First-principles data

| compound | symmetry | system | functional | remark | surface energy [J/m2] | experiment |
|---|---|---|---|---|---|---|
| Zr2Ir(101) slab | No. 140 | 8.5-Å-thick slab | LDA | doubtful: it includes the strain energy of another functional's geometry | 2.0 | - |
| Pb4S2SeTe(100) slab | No. 12 | 14.1-Å-thick slab | PW91 | doubtful: it includes the strain energy of another functional's geometry | 0.4 | - |
| Zr2CN(010) slab | No. 12 | 4.9-Å-thick slab | RPBE | doubtful: it includes the strain energy of another functional's geometry | 3.0 | - |
| YMnSi(100) slab | No. 129 | 5.8-Å-thick slab | GGA-PBEsol | - | 1.8 | - |
| zincblende indium(III) nitride(110) slab | - | 8.8-Å-thick slab | optB88-vdW | doubtful: it includes the strain energy of another functional's geometry | 1.6 | - |
| nickel monosilicide(100) slab | No. 59 | 5.9-Å-thick slab | vdW-DF-C09 | doubtful: it includes the strain energy of another functional's geometry | 2.1 | - |
| NbWMo | P3m1 | (11-20) surface, 9.0 Å film | SevenNet-l3i5 (machine-learned potential) | - | 2.5 | - |
| body-centered cubic molybdenum(110) slab | - | 11.2-Å-thick slab | GGA-PBE | - | 2.9 | Mo (bcc, Im-3m): mean surface energy 2.2 J/m² |
| rocksalt rubidium fluoride(001) slab | - | 11.5-Å-thick slab | PBE+D3(BJ) | doubtful: it includes the strain energy of another functional's geometry | 0.3 | - |
| In2AlP2As(11-20) slab | No. 156 | 4.2-Å-thick slab | GGA-PBE | - | 0.5 | - |
| TiMoSi2(100) slab | No. 31 | 3.9-Å-thick slab | r²SCAN | - | 2.0 | - |
| calcium dichloride(110) slab | No. 225 | 9.4-Å-thick slab | GGA-PBE | - | 0.2 | - |
| Pb2SnS3(010) slab | No. 11 | 4.2-Å-thick slab | TPSS | doubtful: it includes the strain energy of another functional's geometry | 0.2 | - |
| bismuth oxyselenide(101) slab | No. 139 | 3.7-Å-thick slab | GGA-PBEsol | - | 0.4 | - |
| W2SiGe3 | Amm2 | (010) surface, 7.0 Å film | GGA-PBE | - | 1.7 | - |
| CoNiGeSi3(11-20) slab | No. 160 | 7.7-Å-thick slab | GGA-PBE | - | 1.3 | - |
| AgCu2Sn | Cmcm | (001) surface, 8.8 Å film | LDA | doubtful: it includes the strain energy of another functional's geometry | 1.1 | - |
| beta-trisilicon tetranitride(0001) slab | - | 5.8-Å-thick slab | LDA | doubtful: it includes the strain energy of another functional's geometry | 3.0 | Si3N4 (phase not stated): mean surface energy 1.8 J/m² (powder, clean, not oxidised) |
| CsRb3 | Fm-3m | (110) surface, 8.0 Å film | GGA-PBEsol | - | 0.1 | - |
| zirconium titanate(010) slab | No. 18 | 10.3-Å-thick slab | GGA-PBEsol | doubtful: it includes the strain energy of another functional's geometry | 1.2 | - |
| Cr3Te(110) slab | No. 225 | 6.3-Å-thick slab | LDA | doubtful | 1.5 | - |
| orthorhombic platinum monogermanide(100) slab | - | 11.4-Å-thick slab | LDA | - | 1.7 | - |
| TiNiSi2(100) slab | No. 31 | 5.7-Å-thick slab | r²SCAN+rVV10 | doubtful: it includes the strain energy of another functional's geometry | 1.8 | - |
| Sc4YN5(100) slab | No. 12 | 9.4-Å-thick slab | GGA-PBE | - | 2.8 | - |